polar orthorhombic (Pca21) HfO2 with Sn on 18.8% of the cation sites, stress-free, one quasi-random Hf26Sn6O64 cell, single domain, axis 1 the long one and 3 along the polarization as counted from fluorite by r²SCAN (remark: not checked against measurements) → piezoelectric coefficient e33 -2.53 C/m2, piezoelectric coefficient e31 -4.28 C/m2, piezoelectric coefficient e32 -2.18 C/m2, piezoelectric coefficient e15 -0.72 C/m2, piezoelectric coefficient e24 0.28 C/m2
orthorhombic Pca2₁ Hf₀.₅Zr₀.₅O₂, film orientation (011), biaxial strain +2%, alloy model: one Hf₁₆Zr₁₆O₆₄ SQS, domain state: single, tensor axes: 1 = long axis, 3 = P direction from the fluorite reference by PBEsol (remark: not checked against measurements) → piezoelectric coefficient e33 -1.66 C/m2, piezoelectric coefficient e31 -2.74 C/m2, piezoelectric coefficient e32 -1.97 C/m2, piezoelectric coefficient e15 -0.52 C/m2, piezoelectric coefficient e24 0.65 C/m2
zinc- and titanium-codoped wurtzite Al₀.₆₇Sc₀.₃₃N, with 2.08% and 2.08% of cation sites occupied, respectively, zero stress, single Al₃₀Sc₁₆TiZnN₄₈ SQS, monodomain state by r2SCAN+rVV10 (remark: not checked against measurements) → piezoelectric coefficient e33 2.66 C/m2, piezoelectric coefficient e31 -0.73 C/m2, piezoelectric coefficient e15 -0.24 C/m2, piezoelectric stress constant e31,f of a clamped thin film -2.51 C/m2
polar Pca2₁ HfO₂ containing Y on 6.25% of cation sites together with compensating O-site vacancies on 1.56% of O sites, film orientation (111), biaxial strain +1%, alloy model: one Hf₃₀Y₂O₆₃ SQS, domain state: single, tensor axes: 1 = long axis, 3 = P direction from the fluorite reference by r²SCAN (remark: not checked against measurements) → piezoelectric coefficient e33 -1.18 C/m2, piezoelectric coefficient e31 -2.07 C/m2, piezoelectric coefficient e32 -1.49 C/m2, piezoelectric coefficient e15 -0.35 C/m2, piezoelectric coefficient e24 0.58 C/m2